* CaAu2P in Cm: DFT (r2SCAN) permittivity at 633 nm (ε1) 10, permittivity at 633 nm (ε2) 3.9